First-principles data

Cs$_2$NaNbOF$_5$ (I4mm, no. 107), +1% strain along [110], no Poisson relaxation
functional: TM
density of states within about 0.2 eV of the Fermi level: 0.545 states/eV per atom